First-principles data

r2SCAN+D3(BJ) gives Nb₅Te₂ in I4/mmm a cell volume per atom of 20.8 Å³ per atom. r2SCAN predicts that antiperovskite tetracobalt nitride (at p = 4 GPa) has a net magnetization of 1.34 μ_B/atom.